Computed values

PBE run on HgGaSSe, sheet, -1% biaxial strain in its plane finished: avg. NN distance r_NN = 2.520 Å, vertical distance between the top and bottom atoms = 5.682 Å, shortest Se–X distance (X in the first shell) = 2.861 Å, maximum distance from Se to its first-shell neighbors = 2.861 Å
PBE+D3(BJ) run on molybdenum rhenium sulfide (Mo3ReS8) (space group Pmm2, no. 25), uniaxially strained by +3% along [100], zero transverse strain finished: avg. NN distance r_NN = 2.392 Å, shortest Mo–X distance (X in the first shell) = 2.398 Å, maximum distance from Mo to its first-shell neighbors = 2.429 Å
r2SCAN run on Ti2ZrO6 (space group Immm), on the lattice of Hf2ZrO6 finished: avg. NN distance r_NN = 2.133 Å, ⟨d_NN⟩ (Ti site, 8-fold coordination) = 2.167 Å
PBE run on Ni2PAsS2 (space group P21, no. 4), (001) in-plane biaxial strain of +2%, no out-of-plane cell relaxation finished: avg. NN distance r_NN = 2.271 Å, shortest As–X distance (X in the first shell) = 2.318 Å, maximum distance from As to its first-shell neighbors = 2.429 Å
PBEsol run on strontium tin oxide (SrSnO2) (space group P21/m, no. 11), +1.5% shear deformation between [001] and [010] finished: avg. NN distance r_NN = 2.148 Å, shortest Sn–X distance (X in the first shell) = 2.039 Å, maximum distance from Sn to its first-shell neighbors = 2.268 Å
PBEsol run on zirconium titanium tantalum silicide (Zr2TiTaSi8) (space group P2, no. 3), +2.25% shear deformation between [100] and [010] finished: avg. NN distance r_NN = 2.562 Å, shortest Zr–X distance (X in the first shell) = 2.639 Å, maximum distance from Zr to its first-shell neighbors = 2.895 Å
PBEsol run on aluminum gallium nitride (AlGa2N3) (space group Cc, no. 9), uniaxially strained by -1.5% along [100], zero transverse strain finished: avg. NN distance r_NN = 1.898 Å, shortest Ga–X distance (X in the first shell) = 1.930 Å, maximum distance from Ga to its first-shell neighbors = 1.946 Å
PBEsol run on Hf5ZrN6 (space group P2/m), +3.38% shear strain between [010] and [001] finished: avg. NN distance r_NN = 2.213 Å, shortest Hf–X distance (X in the first shell) = 2.191 Å, maximum distance from Hf to its first-shell neighbors = 2.286 Å
PBE run on sodium gold bromide (NaAuBr3) (space group C2/m, no. 12), +1.12% shear deformation between [001] and [010] finished: avg. NN distance r_NN = 2.586 Å, shortest Au–X distance (X in the first shell) = 2.477 Å, maximum distance from Au to its first-shell neighbors = 2.521 Å
PBEsol run on KTiOSe (space group Pmm2), +1.5% biaxial strain in the (100) plane, other dimensions held finished: avg. NN distance r_NN = 2.253 Å, shortest O–X distance (X in the first shell) = 1.917 Å, maximum distance from O to its first-shell neighbors = 1.917 Å
PBE run on AlBN2 (space group P-4m2, no. 115), (100) in-plane biaxial strain of +2%, no out-of-plane cell relaxation finished: avg. NN distance r_NN = 1.721 Å, shortest N–X distance (X in the first shell) = 1.663 Å, maximum distance from N to its first-shell neighbors = 1.882 Å
PBE+D3(BJ) run on 3R-moly disulfide, (0001) in-plane biaxial strain of -3%, no out-of-plane cell relaxation finished: avg. NN distance r_NN = 2.378 Å, shortest S–X distance (X in the first shell) = 2.378 Å, maximum distance from S to its first-shell neighbors = 2.379 Å